a free-standing (001) film of 5 cation layers cut from brookite (Pbca) TiO2 (indexed on a 9.2 × 5.4 × 5.1 Å cell, bare) was studied in LDA on r2SCAN+rVV10 geometries (remark: not checked against measurements; these methods wrongly put other TiO2 phases below rutile), where its formation energy from the bulk rutile polymorph (P42/mnm) equals 382.9 meV per cation and its E_bulk(parent crystal) − E_bulk(rutile, P42/mnm) equals -31.7 meV per cation.